First-principles data

Ta<sub>2</sub>WSi<sub>6</sub>(001) surface (C222), 19.6 Å thin film / DFT-PBEsol / mean NN distance 2.545 Å / height difference between the highest and lowest nuclei in the film 17.50 Å / shortest interatomic distance d<sub>min</sub> 2.509 Å
TaReS<sub>4</sub> (Pm), free-standing 2D crystal, 1 ML / PBE+D3(BJ) / mean NN distance 2.404 Å / vertical distance between the top and bottom atoms 3.203 Å / lattice parameter a 3.183 Å / b-axis lattice constant 5.513 Å
wurtzite AlN (P63mc), (10-10) surface, 10.8 Å film / DFT-PBE / mean NN distance 1.848 Å / height difference between the highest and lowest nuclei in the film 8.934 Å / shortest interatomic distance d<sub>min</sub> 1.775 Å
TaSiC2 (R3m), (11-20) surface, 6.4 Å film / DFT-PBEsol / mean NN distance 1.884 Å / height difference between the highest and lowest nuclei in the film 4.861 Å / shortest interatomic distance d<sub>min</sub> 1.794 Å
tantalum nickel sulfide (Cmcm), free-standing 2D crystal, thickness of 2 layers / PBE+D3(BJ) / mean NN distance 2.343 Å / vertical distance between the top and bottom atoms 10.18 Å / avg. interlayer spacing 6.040 Å
FeTi<sub>2</sub>S<sub>4</sub>(001) surface (C2/m), 5.1 Å thin film / DFT-PBEsol / mean NN distance 2.243 Å / height difference between the highest and lowest nuclei in the film 4.446 Å / shortest interatomic distance d<sub>min</sub> 2.205 Å
PdNi<sub>5</sub>, thin film exposing the (100) face, ≈8-Å-thick layer, film plane {110} in the underlying cubic frame, outermost Ni exchanged for Mn / DFT-PBEsol / mean NN distance 2.446 Å / vertical distance between the top and bottom atoms 6.376 Å / substituent–host NN distance in the slab 2.418 Å
Cd3ZnTe4 (Cm), (010) surface, 11.3 Å film / DFT-PBEsol / mean NN distance 2.688 Å / height difference between the highest and lowest nuclei in the film 9.608 Å / shortest interatomic distance d<sub>min</sub> 2.561 Å
SnMgO<sub>2</sub>(010) surface (P2<sub>1</sub>/m), 7.0 Å thin film / DFT-PBEsol / mean NN distance 2.022 Å / height difference between the highest and lowest nuclei in the film 5.299 Å / shortest interatomic distance d<sub>min</sub> 1.966 Å
ordered WGe<sub>0.5</sub>Si<sub>1.5</sub>(010) surface (Amm2), 9.2 Å thin film / DFT-PBE / mean NN distance 2.544 Å / height difference between the highest and lowest nuclei in the film 7.510 Å / shortest interatomic distance d<sub>min</sub> 2.498 Å
beta-Sn3N4 (P63/m), (0001) surface, 6.9 Å film / DFT-PBEsol / mean NN distance 2.062 Å / height difference between the highest and lowest nuclei in the film 7.343 Å / shortest interatomic distance d<sub>min</sub> 2.044 Å
CsCl-type SiRu(110) surface, 10.3 Å thin film / DFT-PBEsol / mean NN distance 2.470 Å / height difference between the highest and lowest nuclei in the film 8.309 Å / shortest interatomic distance d<sub>min</sub> 2.422 Å
AgAl, (11-20) film, about 9 Å thick, with Sn for the outermost Al / DFT-PBE / mean NN distance 2.757 Å / vertical distance between the top and bottom atoms 8.124 Å / substituent–host NN distance in the slab 2.890 Å
ordered PbSe<sub>0.5</sub>Te<sub>0.5</sub>(100) surface (C2/m), 14.5 Å thin film / DFT-PBEsol / mean NN distance 2.977 Å / height difference between the highest and lowest nuclei in the film 13.45 Å / shortest interatomic distance d<sub>min</sub> 2.848 Å
layered LiCoO2 (R-3m), (11-20) surface, 4.2 Å film / DFT-PBEsol / mean NN distance 1.866 Å / height difference between the highest and lowest nuclei in the film 2.787 Å / shortest interatomic distance d<sub>min</sub> 1.792 Å
WC-type NbN (P-6m2), (11-20) surface, 8.8 Å film / DFT-PBEsol / mean NN distance 2.143 Å / height difference between the highest and lowest nuclei in the film 7.155 Å / shortest interatomic distance d<sub>min</sub> 2.046 Å
antifluorite lithium sulfide(111) surface, 6.6 Å thin film / DFT-PBE / mean NN distance 2.443 Å / height difference between the highest and lowest nuclei in the film 4.648 Å / shortest interatomic distance d<sub>min</sub> 2.425 Å
In<sub>2</sub>AlP<sub>2</sub>As(11-20) surface (P3m1), 8.2 Å thin film / DFT-PBEsol / mean NN distance 2.455 Å / height difference between the highest and lowest nuclei in the film 7.055 Å / shortest interatomic distance d<sub>min</sub> 2.354 Å
CuPt-ordered In<sub>0.5</sub>Ga<sub>0.5</sub>P(11-20) surface, 6.0 Å thin film / DFT (r2SCAN) / mean NN distance 2.385 Å / height difference between the highest and lowest nuclei in the film 4.606 Å / shortest interatomic distance d<sub>min</sub> 2.317 Å
CuGaSSe (Cc), (010) surface, 15.4 Å film / DFT-PBEsol / mean NN distance 2.295 Å / height difference between the highest and lowest nuclei in the film 14.09 Å / shortest interatomic distance d<sub>min</sub> 2.192 Å
tantalum nitride, thin film exposing the (11-20) face, ca. 10 Å thick, outermost tantalum exchanged for vanadium / DFT-PBE / mean NN distance 2.136 Å / vertical distance between the top and bottom atoms 8.439 Å / substituent–host NN distance in the slab 1.975 Å
In<sub>2</sub>CS(11-20) surface (R3m), 3.8 Å thin film / DFT-PBE / mean NN distance 2.234 Å / height difference between the highest and lowest nuclei in the film 2.210 Å / shortest interatomic distance d<sub>min</sub> 2.140 Å
WReCo<sub>2</sub>P<sub>2</sub>(100) surface (Pmn2<sub>1</sub>), 3.8 Å thin film / DFT-PBE / mean NN distance 2.291 Å / height difference between the highest and lowest nuclei in the film 2.543 Å / shortest interatomic distance d<sub>min</sub> 2.216 Å
Mo2SiGe (P21), (100) surface, 9.9 Å film / DFT-PBE / mean NN distance 2.518 Å / height difference between the highest and lowest nuclei in the film 8.604 Å / shortest interatomic distance d<sub>min</sub> 2.485 Å
alpha-LiAlO2 (R-3m), (11-20) surface, 12.7 Å film / DFT-PBE / mean NN distance 1.917 Å / height difference between the highest and lowest nuclei in the film 11.34 Å / shortest interatomic distance d<sub>min</sub> 1.776 Å
Nb<sub>2</sub>CN(11-20) surface (P3m1), 9.9 Å thin film / DFT-PBE / mean NN distance 2.022 Å / height difference between the highest and lowest nuclei in the film 8.288 Å / shortest interatomic distance d<sub>min</sub> 1.977 Å
NiTeSe(11-20) surface (P3m1), 3.7 Å thin film / DFT-PBEsol / mean NN distance 2.342 Å / height difference between the highest and lowest nuclei in the film 2.252 Å / shortest interatomic distance d<sub>min</sub> 2.320 Å
ThCd2, (11-20) film, about 8 Å thick, with La for the outermost Th / DFT-PBEsol / mean NN distance 3.026 Å / vertical distance between the top and bottom atoms 5.159 Å / substituent–host NN distance in the slab 3.312 Å
PtPdSi<sub>2</sub>(010) surface (Pmc2<sub>1</sub>), 6.1 Å thin film / DFT-PBE / mean NN distance 2.393 Å / height difference between the highest and lowest nuclei in the film 4.781 Å / shortest interatomic distance d<sub>min</sub> 2.362 Å
HfPtS4 (P2/m), sheet, 1 layer / r2SCAN+D3(BJ) (remark: doubtful: the cell's symmetry or starting geometry may have kept it from a lower structure) / mean NN distance 2.438 Å / vertical distance between the top and bottom atoms 2.923 Å
CoNiCu (P3m1), (11-20) surface, 3.7 Å film / DFT-PBEsol / mean NN distance 2.337 Å / height difference between the highest and lowest nuclei in the film 2.453 Å / shortest interatomic distance d<sub>min</sub> 2.171 Å
InGa4As5 (I-4), (100) surface, 13.7 Å film / DFT-PBEsol / mean NN distance 2.504 Å / height difference between the highest and lowest nuclei in the film 12.69 Å / shortest interatomic distance d<sub>min</sub> 2.436 Å